Simulation summary

r²SCAN run on Th7Cd2As5 (thorium cadmium arsenide) (No. 65) finished: atomic volume = 27.9 Å³/atom
r2SCAN+rVV10 run on Mg3O2(SeO3) (No. 2) finished: atomic volume = 11.1 Å³/atom